Computed values

Crystal	Space group	System	Method	Remark	Result
chalcopyrite CuGaS2	I-42d	-	PBE+D3(BJ)	-	ΔHf -0.65 eV/atom
Hf2GeSiTe2	P-4m2	Ta_{Hf} center, 1-in-8 replacement	DFT-PBE	doubtful: it includes the strain energy of another functional's geometry	substitution energy E_sub 1.11 eV
Cd4Hg2SeS5	P3m1	-	Stillinger-Weber (force field)	-	C44 30.10 GPa; highest Γ-point phonon frequency of the simulation cell 371.4 cm-1; mixing enthalpy with respect to P3m1 Cd2HgS3 and P3m1 Cd2HgSe3 1.927 meV per atom; Poisson's ratio from the Hill-averaged bulk and shear moduli 0.273; longitudinal wave velocity of the polycrystalline aggregate 4.232 km/s; polycrystalline transverse sound velocity 2.366 km/s
InGaS2	R3m	two-dimensional (2D) nanosheet, 1L	PBEsol+D3	-	cleavage energy Ecl 0.31 J/m²